melt-quenched amorphous InGaZnO4 (quench rate 270 K/ps), H atom (neighbours Zn at 1.59 Å (which has 3 O), Zn at 1.68 Å (3 O); nearest O at 2.51 and 2.57 Å) at an O vacancy holding one H (charge 0; as H on metal; the missing O was bonded to 2 In and 2 Zn; nearest metals Zn at 1.7 Å, Zn at 1.7 Å, In at 2.7 Å, Ga at 3.0 Å and In at 3.2 Å) / LAK on r2SCAN geometries (remark: not checked against measurements; a learned potential made the glass; the structure isn't a minimum in HSE06; it may ionize in a larger cell; this form is never the stable one in HSE06) / ¹H isotropic hyperfine coupling constant: 8.9 MHz / principal value of A(¹H) with the smallest magnitude: 7.5 MHz / middle eigenvalue of the ¹H hyperfine matrix (ordered by magnitude): 8.3 MHz / strongest principal hyperfine coupling to the hydrogen-1 nucleus: 10.8 MHz